Relaxed structures from a DFT study of the reaction Al(C2H5)3* → Al(C2H5)2* + C2H5* on Al/Co-terminated CoAl(110) precovered with 4.4 Cl per nm²

They can include metastable forms and reference structures, such as a clean host or a free molecule. Learned potentials proposed many of the starting structures, and made any amorphous part.

A slab (Al32Cl4Co32), relaxed in rev-vdW-DF2 with the first 32 atoms held:
68
Lattice="9.8332 0 0 -3.2777 9.2708 0 0 0 25" pbc="T T F"
Al 0 0 6
Co 2.458 0 6
Al 4.917 0 6
Co 7.375 0 6
Co -0.819 2.318 6
Al 1.639 2.318 6
Co 4.097 2.318 6
Al 6.555 2.318 6
Al -1.639 4.635 6
Co 0.819 4.635 6
Al 3.278 4.635 6
Co 5.736 4.635 6
Co -2.458 6.953 6
Al 0 6.953 6
Co 2.458 6.953 6
Al 4.917 6.953 6
Co 0.819 1.159 8.007
Al 3.278 1.159 8.007
Co 5.736 1.159 8.007
Al 8.194 1.159 8.007
Al 0 3.477 8.007
Co 2.458 3.477 8.007
Al 4.917 3.477 8.007
Co 7.375 3.477 8.007
Co -0.819 5.794 8.007
Al 1.639 5.794 8.007
Co 4.097 5.794 8.007
Al 6.555 5.794 8.007
Al -1.639 8.112 8.007
Co 0.819 8.112 8.007
Al 3.278 8.112 8.007
Co 5.736 8.112 8.007
Co 7.365 0.012 10.015
Al 9.832 -0.001 9.997
Co -0.812 2.321 10.01
Al 1.655 2.303 10.006
Co 4.112 2.312 10.03
Al 6.551 2.331 10.027
Al -1.635 4.63 9.984
Co 0.818 4.625 9.987
Al 3.286 4.637 9.981
Co 5.748 4.632 10.001
Al 0.005 6.936 10.031
Co -2.451 6.952 10.015
Co 2.452 6.96 10.001
Al 4.919 6.962 10.03
Co -0.816 9.259 10.033
Al 1.635 9.262 10.036
Co 2.516 3.5 11.893
Co -0.874 5.701 11.939
Co 4.082 5.75 11.927
Co 0.838 1.071 11.951
Co 5.793 1.108 11.962
Al 8.147 1.215 12.042
Co 7.41 3.566 11.952
Co 0.894 8.01 11.987
Co 5.832 8.151 11.989
Al 3.264 1.175 12.106
Al 0.14 3.396 12.057
Al 1.66 5.74 12.089
Al 6.479 5.844 12.079
Al -1.567 8.049 12.115
Al 3.336 8.071 12.099
Al 4.948 3.486 12.151
Cl 9.467 0.331 13.822
Cl -1.214 4.279 13.821
Cl 4.947 1.808 13.982
Cl -0.177 8.144 14.032
